Ag<sub>2</sub>FeGaTe<sub>4</sub> [P-4m2, #115]
functional: r2SCAN+rVV10
theoretical lowest direct bandgap: 0.34 eV